At the SevenNet-l3i5 (machine-learned potential) level, YGaN2 [P3m1] (-1% biaxial strain in the (0001) plane) shows a volume per atom of 15.0 Å^3/atom. According to PBEsol, CdZn2SSe2 [I-4m2] has a Debye temperature from elastic constants of 251.4 K.